Crystal & Space group & System & Functional & Calculated VBM–CBM gap [eV] \\
\hline
monoclinic RbLiZnO₂ & C2/m & (100)-oriented surface, t_film = 14.3 Å & BEEF-vdW & 1.32 \\